Calculated properties

With r²SCAN+rVV10, we obtain for K2Mg3GeAs4 in C222 a principal component of the electric field gradient at the potassium site of 0.78 ×10²¹ V/m², an asymmetry parameter η of the K EFG tensor of 0.84, a magnitude of CQ(K) of 1.14 MHz, a max. NQR freq. (K) of 0.635 MHz, a principal component of the electric field gradient at the germanium site of 0.90 ×10²¹ V/m² and an asymmetry parameter η of the Ge EFG tensor of 0.03.

With r2SCAN, we obtain for CoPd2Sn4 in R-3m a DOS at EF with SOC of 0.42 per eV per atom.

With r2SCAN, we obtain for Ca3Sc2(SeO3)6 in R-3c a bulk modulus of 52 GPa.

With r²SCAN+U shifted to the HSE06 gap, we obtain for BaFe2O4 in Cmc21 a refractive index at 589 nm for light polarized along a of 2.01, a refractive index along the b axis at 589 nm of 2.02 and a refractive index along the c axis at 589 nm of 2.00.

With r²SCAN+U, we obtain for F8MoRbSn2 in P-1 a computed minimum direct band gap of 3.78 eV and a computed Eg^SOC of 3.68 eV.

Calculations on ScY5Zn6 in Cmmm with r2SCAN yield an ε″ (interband, 3 eV) of 13 and an ε″ (interband, 5 eV) of 5.0.

Calculations on Cr2NiTe4 in Fd-3m with r2SCAN yield a saturation magnetization of 0.34 T and a P(EF) of 51 %.

Calculations on Ba3PtS2 in Immm with r²SCAN + spin-orbit coupling yield a valence-band spin splitting of 0.00 meV, a valence-band spin-splitting coefficient α of 0.00 eV Å, a CB spin splitting of 0.00 meV and a conduction-band spin-splitting coefficient α of 0.00 eV Å.